Computed values

crystal  case  functional  remark  molecular adsorption energy (negative if bound) [eV]
Cu(111) (clean surface)  tricarbonyl(trimethylenemethane)ruthenium adsorbed on a full inhibitor layer of imidazole (bound by imidazole → C3H3N2* + ½ H2; 6.1 per nm²), simulation cell cross-section 1.48 nm²  rev-vdW-DF2//r2SCAN+rVV10  not checked against measurements  -0.39
non-crystalline SiO₂ with 4.1 surface OH groups per square nanometer  MoO2Cl2 adsorbed on a full inhibitor layer of benzoic acid (bound by PhCOOH + OH* → C7H5O2* + H2O; 3.4 per nm²), simulation cell cross-section 1.45 nm²  HSE06-D3(BJ)//r2SCAN+rVV10  not checked against measurements; one patch of a glass that a learned potential made; the slab has a lower form  -0.57
bare TiN(100)  MoCl5 adsorbed on a full inhibitor layer of 1,3-diisopropylimidazol-2-ylidene (bound by IiPr → C9H15N2* + ½ H2; 1.7 per nm²), less one molecule per cell,, 1.78 nm² cell  optB88-vdW//r2SCAN+rVV10  not checked against measurements; its electronic state is in doubt  -6.10
Ru(0001), with a quarter layer of O in hcp hollows (2×2)  tetrakis(dimethylamido)hafnium adsorbed on a full inhibitor layer of aniline (bound by aniline → C6H6N* + ½ H2; 4.0 per nm²), less one molecule per cell,, 1.76 nm² cell  rev-vdW-DF2//r2SCAN+rVV10  not checked against measurements  -0.91
monoclinic HfO₂(1̄11) chlorinated to 2.3 Cl/nm² at terminal sites and 6.9 Cl/nm² at bridging sites  RuO4 adsorbed, simulation cell cross-section 1.31 nm²  HSE06-D3(BJ)//r2SCAN+rVV10  not checked against measurements; includes the strain of a crowded layer  -0.47
bare W(110)  SiH2I2 adsorbed on a full inhibitor layer of butanethiol (bound by BuSH → C4H9S* + ½ H2; 6.1 per nm²), 1.48 nm² cell  optB88-vdW//r2SCAN+rVV10  not checked against measurements  -0.41
Rh(111) (clean surface)  MoOCl4 adsorbed, simulation cell cross-section 0.99 nm²  rev-vdW-DF2//r2SCAN+rVV10  this method missed its lab check on desorption; a lower, reacted state exists; its electronic state is in doubt; r2SCAN+rVV10's magnetism here may be an artefact  -3.27
amorphous Al₂O₃ with no terminating surface groups  tricarbonyl(trimethylenemethane)ruthenium adsorbed on a full inhibitor layer of (dimethylamino)trimethylsilane (bound by SiMe3(NMe2) → SiC4H12N* + CH3*; 0.9 per nm²), simulation cell cross-section 1.11 nm²  rev-vdW-DF2//r2SCAN+rVV10  not checked against measurements; one patch of a glass that a learned potential made  -0.80
AlN(0001), with NH2 on three in four of the top Al atoms and NH3 on the rest, carrying the product of N-H* + Mo(NMe2)4 → N-Mo(NMe2)3* + HNMe2  H2 adsorbed, simulation cell cross-section 1.00 nm²  optB88-vdW//r2SCAN+rVV10  not checked against measurements; its electronic state is in doubt; the polar slab has an unscreened field; the precursor's own reaction is doubtful; the reference surface relaxed to a lower form  -0.13
Si(100)-(2×1), with one OH and one H on each dimer, and every OH on the same side of the row  MoOCl4 adsorbed, 1.18 nm² cell  rev-vdW-DF2//r2SCAN+rVV10  not checked against measurements; an electron probably moves on adsorption  -1.13
hydroxylated wurtzite ZnO(0001) (5.6 bridging OH/nm²)  bis(ethylcyclopentadienyl)ruthenium adsorbed on a full inhibitor layer of butanethiol (bound by BuSH + OH* → C4H9S* + H2O; 5.5 per nm²), less one molecule per cell,, simulation cell cross-section 1.44 nm²  HSE06-D3(BJ)//r2SCAN+rVV10  not checked against measurements; the polar slab has an unscreened field  -0.56
amorphous MoO₃ with an OH density of 4.1 nm⁻², as a model of native Mo oxide  bis(ethylcyclopentadienyl)ruthenium adsorbed on a full inhibitor layer of butanethiol (bound by BuSH + OH* → C4H9S* + H2O; 4.1 per nm²), simulation cell cross-section 1.46 nm²  r2SCAN+rVV10  not checked against measurements; one patch of a glass that a learned potential made  -0.91